1. (112̄0)-oriented TlCoBiCl₆ surface [No. 149], 10.0 Å thick film: DFT (PBEsol) largest spin moment on one atom 2.450 μB
2. GeCr₂VSe₆ [No. 146]: HSE06 hybrid DFT largest spin moment on one atom 3.088 μB